bare NiAl(110) surface, surface Ni atom (bonded to 6 Al and 4 Ni, and to Cl of the adsorbate; 0.2 Å below the adsorbate-free surface's top heavy atom; one of 3 alike) beside reacted WCl6 (split into Cl4W (on Al and Ni) and 2 × Cl (on Al and Ni)), coverage 1.08 per nm² by RPBE ΔSCF on r²SCAN+rVV10 geometries (remark: its lab check passed, but had no case like this; other products may be lower) => Ni 2p3/2 core-level binding energy relative to E_F (calibrated against one experimental peak) 852.55 eV, binding energy offset of the nickel 2p3/2 photoemission peak from the substrate's own peak -0.33 eV
clean NiSi(010) surface (indexed in Pnma with b as the shortest axis), surface Ni atom (bonded to 4 Si, and to Si of the adsorbate; level with the adsorbate-free surface's top heavy atom) beside reacted SiF2 (split into FSi (on Ni and Si) and F (on Si)), coverage 0.89 per nm² by PBEsol ΔSCF on r²SCAN+rVV10 geometries (remark: its lab check passed, but had no case like this; the thin slab distorts; the surface is metastable, as it has a lower form; its calibration, in a metal, may not carry over; other products may be lower) => Ni 2p3/2 core-level binding energy relative to E_F (calibrated against one experimental peak) 853.28 eV